ZnPt2Sc (I4/mmm, No. 139), uniaxially strained by -1.5% along [100]
functional: DFT-LDA
density of states within about 0.2 eV of the Fermi level: 0.286 states/eV per atom
mean Fermi velocity: 7.416 10⁵ m/s
energy relative to the unstrained cell: 1.629 meV/atom
uniaxial stress, positive in tension: -2.143 GPa

indium vanadate (Cmcm, No. 63)
functional: DD-r2SCANH
calculated band gap: 5.9 eV